DFT (r2SCAN) predicts that a free-standing (001) slab, 0.64 nm thick, of titanium disilicide (TiSi$_2$) in Fddd (a < b < c setting, 3 atomic planes, ordered H adatoms on the top face, coverage 5.1 nm⁻²) has a height of H above the film's highest atom of 1.42 Å and a shortest distance from adsorbed H to Si of 1.52 Å.
DFT (r2SCAN) predicts that a free-standing (110) slab, 1.78 nm thick, of molybdenum (Mo) in Im-3m (8-atomic-layer slab, ordered H adsorption on the top side at a coverage of 7.1 × 10¹⁴ atoms/cm²) has a height of H above the film's highest atom of 1.05 Å and a shortest distance from adsorbed H to Mo of 1.94 Å.